First-principles data

We ran HSE06 hybrid DFT on iron substituting for gallium near the interface of amorphous Al2O3 on amorphous InGaZnO4 (distance to interface 2 = 0.4 Å, in a-InGaZnO4, O coordination number 5) (remark: one site in one model; this method missed its lab check) and found that its isotropic Fe-57 hyperfine coupling of the atom with the most spin (charge state -1) is -18.6 MHz.